At the OFR2 level, Ca<sub>2</sub>PtSn in P4/mmm, tetragonal (remark: doubtful) shows an average DOS within approximately ±0.2 eV of the Fermi level of 0.323 states/eV per atom and a ⟨v<sub>F</sub>⟩ of 8.497 10⁵ m/s.

According to rev-vdW-DF2, Hf3TiC2Ge2 in P3m1 (remark: doubtful) has an average DOS within approximately ±0.2 eV of the Fermi level of 0.361 states/eV per atom.

According to r2SCAN meta-GGA, Sc4SbTe4 in C2/m (-1% uniaxial strain along [001]) has an average DOS within approximately ±0.2 eV of the Fermi level of 0.346 states/eV per atom, an energy difference ΔE with respect to the unstrained lattice of 0.555 meV atom⁻¹ and a uniaxial stress σ (positive in tension) of -0.657 GPa.

At the r²SCAN+SOC level, Mg<sub>3</sub>RhGa<sub>2</sub> in Immm, orthorhombic (+2% [100] uniaxial strain, lateral dimensions fixed) shows an average DOS within approximately ±0.2 eV of the Fermi level of 0.432 states/eV per atom, an energy difference ΔE with respect to the unstrained lattice of 1.615 meV atom⁻¹ and a uniaxial stress σ (positive in tension) of 1.500 GPa.

According to PBEsol+SOC, MgGdPtGe2 in I-4m2 has an average DOS within approximately ±0.2 eV of the Fermi level of 0.327 states/eV per atom, a maximum local spin moment of 6.732 μB and a largest absolute orbital contribution to an atom's magnetic moment of 0.091 μB.

At the r²SCAN+rVV10 level, VN<sub>2</sub>S<sub>6</sub> in R3, rhombohedral (under biaxial strain of +2.25% in the (0001) plane, other dimensions fixed) shows an average DOS within approximately ±0.2 eV of the Fermi level of 0.369 states/eV per atom.

According to vdW-DF-cx, Pt<sub>5</sub>In in P-62m, hexagonal (-1.6% isotropic strain within the (0001) plane) has an average DOS within approximately ±0.2 eV of the Fermi level of 1.077 states/eV per atom, an energy difference ΔE with respect to the unstrained lattice of 8.440 meV atom⁻¹ and a mean in-plane stress σ<sub>∥</sub> (positive = tensile) of -5.554 GPa.

At the DFT-LDA level, AlSe in Fm-3m (on the lattice of InSe) shows an average DOS within approximately ±0.2 eV of the Fermi level of 0.538 states/eV per atom and a ⟨v<sub>F</sub>⟩ of 7.544 10⁵ m/s.

At the AM05 level, BaRh2B2 in I4/mmm shows an average DOS within approximately ±0.2 eV of the Fermi level of 0.253 states/eV per atom.

According to DFT-LDA, V2Nb3N5 in P-6m2 has an average DOS within approximately ±0.2 eV of the Fermi level of 0.173 states/eV per atom.

At the OFR2 level, ZnGa<sub>3</sub> in I4/mmm, tetragonal shows an average DOS within approximately ±0.2 eV of the Fermi level of 0.357 states/eV per atom and a ⟨v<sub>F</sub>⟩ of 14.65 10⁵ m/s.

According to BLYP, Ga<sub>3</sub>InNAs<sub>3</sub> in Pmm2, orthorhombic has an average DOS within approximately ±0.2 eV of the Fermi level of 0.038 states/eV per atom.

At the GGA-PBEsol level, RuPdGa2 in P4/mmm shows an average DOS within approximately ±0.2 eV of the Fermi level of 0.355 states/eV per atom, a Hill shear modulus of 69.72 GPa, an E<sub>VRH</sub> of 187.2 GPa, an elastic stiffness c11 of 300.1 GPa, an elastic stiffness c12 of 131.7 GPa and an elastic stiffness c13 of 162.0 GPa.

At the r2SCAN meta-GGA level, MgZn<sub>2</sub>Al<sub>3</sub> in Cmmm, orthorhombic (with the lattice vectors of MgZn<sub>2</sub>Ga<sub>3</sub>) shows an average DOS within approximately ±0.2 eV of the Fermi level of 0.339 states/eV per atom.

According to mBEEF, tetragonal TaNbCu3Al3 in P4mm, No. 99 (+3% biaxial strain in the (001) plane, other dimensions held) has an average DOS within approximately ±0.2 eV of the Fermi level of 0.530 states/eV per atom.

According to HISS, Ti<sub>3</sub>WZn<sub>2</sub> in P4/mmm, tetragonal (with the lattice vectors of Ti<sub>3</sub>WAl<sub>2</sub>) has an average DOS within approximately ±0.2 eV of the Fermi level of 0.536 states/eV per atom.

According to r2SCAN meta-GGA, LaTiSi in P4/nmm, tetragonal has an average DOS within approximately ±0.2 eV of the Fermi level of 1.202 states/eV per atom, an unscreened plasma energy averaged over polarisation directions of 2.983 eV, a free-carrier plasma energy in the ab plane of 2.924 eV, a bare c-axis plasma frequency ω<sub>p</sub>,c of 3.099 eV, a direction-averaged ρλ of 14.44 10⁻¹⁶ Ω m² and an ab-plane ρ × λ of 14.19 10⁻¹⁶ Ω m².

At the HSE06 hybrid DFT level, HfZrMoCu in P4mm, tetragonal shows an average DOS within approximately ±0.2 eV of the Fermi level of 0.690 states/eV per atom and a ⟨v<sub>F</sub>⟩ of 4.607 10⁵ m/s.

At the HSE06 hybrid DFT level, Pd<sub>2</sub>Te in P6<sub>3</sub>/mmc, hexagonal shows an average DOS within approximately ±0.2 eV of the Fermi level of 0.554 states/eV per atom.

According to DFT-LDA, IrAl<sub>7</sub> in Cmmm, orthorhombic has an average DOS within approximately ±0.2 eV of the Fermi level of 0.321 states/eV per atom.

According to PBEsol+SOC, Y3Pt2Zn in P4/mmm (on the lattice of Y3Co2Zn) has an average DOS within approximately ±0.2 eV of the Fermi level of 0.661 states/eV per atom.

At the r2SCAN meta-GGA level, Ca2ScS3 in P-3m1 (on the lattice of Ca2YS3) shows an average DOS within approximately ±0.2 eV of the Fermi level of 0.335 states/eV per atom.

At the HSE06 hybrid DFT level, SnCGeSi<sub>5</sub> in Pmm2, orthorhombic (under +6.75% shear between [001] and [010]) shows an average DOS within approximately ±0.2 eV of the Fermi level of 0.055 states/eV per atom, an energy difference ΔE with respect to the unstrained lattice of 20.58 meV atom⁻¹ and a shear stress τ of 5.109 GPa.

According to r2SCAN meta-GGA, Y<sub>2</sub>Ir<sub>2</sub>Cu in Immm, orthorhombic has an average DOS within approximately ±0.2 eV of the Fermi level of 0.557 states/eV per atom.